Mo on the Ni site at the (101) twin boundary in MnP-type NiSi, 1.98 solute atoms per nm²
functional: r2SCAN
remark: a lower structure may exist; the solute changed the boundary's structure; the functionals differ on the solute's moment
magnetic moment of the Mo solute: 0.47 μB